Simulation summary

GGA-PBEsol gives a (11-20)-oriented surface of rhombohedral Li2SbNbO6 (R-3) (7.7 Å film) an IP of 7.07 eV. r2SCAN+rVV10 predicts that an isolated sheet of hexagonal indium monotelluride (P6_3/mmc) (3 layers) has an IP of 5.17 eV. PBEsol+D3 predicts that a (100)-oriented surface of tetragonal lanthanum aluminate (I4/mcm) (8.1 Å film) has an IP of 6.11 eV. GGA-PBE predicts that a neutral As monovacancy (site 3 of 3) in a sheet of Si2AsP (36-atom cell) (remark: doubtful) has an IP of 4.92 eV. HSE predicts that an isolated sheet of In2Sb2Te5Se (remark: doubtful) has an IP of 5.57 eV. r²SCAN predicts that an isolated sheet of 1T-hafnium diselenide (2 layers) has an IP of 5.78 eV. r2SCAN+D3(BJ) gives a (11-20)-oriented surface of trigonal In2GaAlN4 (P3m1) (6.7 Å film) an IP of 5.62 eV. PBE0@PBE predicts that an isolated sheet of α-lead(II) oxide (P4/nmm) (1 layer) has an IP of 5.82 eV. HSE gives the (10-10) surface of Pb6S5Se (P-3m1) (10.9 Å film) an IP of 5.13 eV. GGA-PBEsol gives a (11-20)-oriented surface of trigonal In2GaP3 (P3m1) (6.1 Å film) an IP of 5.28 eV. As measured, CdS (P63mc) has an ionisation energy of 7.21 eV. PBEsol+D3 predicts that a (11-20)-oriented surface of hexagonal cadmium sulfide (8.3 Å film) has an IP of 6.08 eV. GGA-PBE gives a slab cut parallel to the (11-20) plane of MgZnSe2 (about 10 Å thick) an IP of 5.92 eV. PW91 predicts that an isolated sheet of rhombohedral PbHgTe2 (R3m) (3 layers) (remark: doubtful) has an IP of 4.93 eV. Measurements on GaS (P63/mmc) find an ionisation energy of 6.5 eV. DFT-LDA gives a sheet of GaS (R-3m) (3 layers) an IP of 5.90 eV. GGA-PBEsol predicts that a (100)-oriented surface of orthorhombic Hg5STe4 (Imm2) (9.1 Å film) has an IP of 5.02 eV. GGA-PBEsol gives a (11-20)-oriented surface of trigonal SnSi3C4 (P3m1) (6.4 Å film) an IP of 5.32 eV. PBE+D3(BJ) gives an isolated sheet of monoclinic Mo3S4Te2 (Cm) (1 layer) (remark: doubtful) an IP of 4.81 eV. DFT-LDA predicts that the (100) surface of GaAl2P3 (I-4m2) (3.9 Å film) has an IP of 5.94 eV. DFT-LDA gives an isolated sheet of rhombohedral Sb2SeTe2 (R3m) (1 layer) (remark: doubtful) an IP of 5.15 eV. HSE06@PBE predicts that a (11-20)-oriented surface of rhombohedral MgZnTe2 (R3m) (6.6 Å film) has an IP of 5.90 eV. HSE predicts that an isolated sheet of orthorhombic germanium telluride (Ibam) (2 layers) (remark: doubtful: the step to a band edge, which was taken from another method's bands, may not hold here) has an IP of 4.99 eV. HSE06@PBE predicts that the (100) surface of BaSrO4 (Pmn21) (7.6 Å film) has an IP of 4.71 eV. Measurements on MgO (Fm-3m) find an ionisation energy of 9.1 eV (UPS). r²SCAN predicts that a (001)-oriented surface of rock-salt magnesium oxide (4.2 Å film) has an IP of 5.52 eV. GGA-PBEsol predicts that a (110)-oriented surface of tetragonal Pb3Se2Te (I4/mmm) (6.2 Å film) has an IP of 4.35 eV. GGA-PBEsol predicts that a (010)-oriented surface of orthorhombic SnGeO4 (Cmmm) (9.8 Å film) has an IP of 7.19 eV. PBE0@PBE gives a (010)-oriented surface of monoclinic InGa5As6 (Cm) (12.2 Å film) an IP of 5.61 eV. rev-vdW-DF2 predicts that a (100)-oriented surface of tetragonal BaClBr (P4/nmm) (12.3 Å film) has an IP of 7.41 eV. GGA-PBEsol predicts that a (100) film of ZrO2 (about 10 Å thick, with S for the outermost O) has an IP of 6.58 eV. GGA-PBEsol predicts that the (110) surface of BeZnO2 (I-42d) (9.1 Å film) has an IP of 6.40 eV. GGA-PBE gives a (10-11)-oriented surface of R8 silicon (15.1 Å film, hydrogen-capped) an IP of 4.21 eV. GGA-PBEsol gives the (001) surface of KSbO2 (C2/c) (11.5 Å film) an IP of 4.47 eV. GGA-PBE gives a (001) film of RbBr (about 10 Å thick, with Cs for the outermost Rb) an IP of 5.36 eV.